| Formula | Case | Method | Shortest nonbonded distance from C of the adsorbed species to H of the substrate surface [Å] |
|---|---|---|---|
| hexafluorobutadiene adsorbed on 4H-SiC(0001), with one H on each top Si atom | coverage 1.02 per nm², intact | r2SCAN+rVV10 | 2.87 |